Simulation summary

According to r2SCAN, NbTaZr2N4 [No. 25] has a density of states within about 0.2 eV of the Fermi level of 0.308 states/eV per atom.

According to rSCAN, NiPtSi [No. 119] (using the PtPdSi cell parameters) has a density of states within about 0.2 eV of the Fermi level of 0.513 states/eV per atom, a mean Fermi velocity of 5.725 10⁵ m/s, a spin polarisation near the Fermi level of 0.83 % and a largest spin moment on one atom of 0.148 μB.